{"compound": "bare TiN (100) substrate", "system": "surface Ti atom (bonded to 5 N, and to Cl of the adsorbate; level with the adsorbate-free surface's top heavy atom; one of 5 alike) beside reacted WCl6 (split into Cl4W (on N and Ti) and 2 × Cl (on Ti)), surface coverage 0.86 nm⁻²", "method": "PBEsol ΔSCF on r²SCAN+rVV10 geometries", "remark": "its lab check passed, but had no case like this; other products may be lower", "ΔE_B(Ti 2p3/2) relative to the substrate line [eV]": 0.22}